DFT results

compound & symmetry & system & method & result \\
\hline
LiAlO2 & I41/amd & (110) surface, 6.9 Å film & SCAN+rVV10 & calculated lowest direct bandgap 4.102 eV \\
trigonal HgO & P3$_{2}$21 & Cu$_\text{Hg}$, 1 of 12 replaced & DFT-LDA & total spin moment m$_{s}$ of the cell 1 μB; maximum site-projected spin moment 0.551 μB \\